CH3I(ads) on Mo(110) by RPBE//rev-vdW-DF2 (remark: the same calculation in rev-vdW-DF2 missed its lab check on binding energies) -> harmonic free energy of adsorption at 10 Pa (200 °C) 0.54 eV, harmonic free energy of adsorption at 10 Pa (300 °C) 0.76 eV, harmonic free energy of adsorption at 10 Pa (400 °C) 0.98 eV